Computed values

1. tungsten carbide (P-6m2), WC-type structure, in shear on (11-22) along [11-2-3], other stresses relaxed: r²SCAN smallest tungsten–carbon separation at maximum stress between atoms that were neighbours at zero strain 2.13 Å, longest W-C distance at maximum stress among pairs that are neighbours in the undeformed lattice 2.41 Å